DFT-PBEsol run on MnZnTe₂ (R3̄m, #166), under uniaxial strain of +1.6% in the [0001] direction finished: mean atomic volume = 22 Å³ per atom
DFT-PBE run on TaNbCN (P3m1, #156) finished: mean atomic volume = 14 Å³ per atom
PET-OMat-S (machine-learned potential) run on Co₂P (Fm3̄m, #225) finished: G_Hill = 111.9 GPa, modulus of elasticity (Hill average) = 287.0 GPa, single-crystal elastic constant C11 = 437.7 GPa, single-crystal elastic constant C12 = 110.5 GPa, single-crystal elastic constant C44 = 86.44 GPa, Hill-averaged Poisson ratio = 0.282
DFT-PBE run on TiMoAl₆ (P4/mmm, #123), under uniaxial strain of +2% in the [001] direction finished: average strain perpendicular to the loading direction = -0.308 %
MACE-MPA-0+D3(BJ) (machine-learned potential) run on ordered Mg₀.₆Zn₀.₄O (R3̄m, #166) finished: minimum optical phonon frequency ω_min at the Γ point (imaginary modes negative) = 97.97 cm-1
DFT (LDA) run on FeAlO3 (R32), at 4 GPa finished: max. atomic spin moment ms = 3.804 Bohr magnetons
DFT-r2SCAN run on ordered Sn₀.₅Ge₀.₅O₂ (Pmn2₁, #31), -2.4% biaxial strain parallel to (001) finished: calculated smallest valence-to-conduction band gap at the same k-point = 1.664 eV
DFT-PBEsol run on ordered Si₀.₁Ge₀.₉ (Imm2, #44) finished: mean atomic volume = 23 Å³ per atom